First-principles data

- the reaction Ru(CH2CHCH2)2(cod)* → Ru(CH2CHCH2)(CH2CCH2)(cod)* + H* on Ru(0001) precovered with 7.5 CO per nm², 1.59 nm² cell, cod: 1,5-cyclooctadiene: harmonic transition-state theory on RPBE//rev-vdW-DF2 (remark: any barrier to entering the layer is left out; may be too fast, as any rise to the separated fragments isn't counted) log10(sr) at 300 °C, with sr the reactive sticking coefficient without blocking by the layer -21.9